Formula	Space group	System	measured	Method	Result
AlN	F-43m	(110) surface, 4.6 Å film	bulk AlN (zincblende, F-43m): band gap = 5.4 eV (298 K)	DFT (PBEsol)	theoretical band gap 1.61 eV
GaAlS3	C2/m	-	-	PET-OMAD-S (machine-learned potential)	shear modulus (Hill average) 41.75 GPa; Young's modulus (Hill average) 106.0 GPa; Poisson's ratio (Hill average) 0.270; longitudinal speed of sound in a polycrystal 6.208 km/s; transverse speed of sound in a polycrystal 3.486 km/s; elastic Debye temperature 435.5 K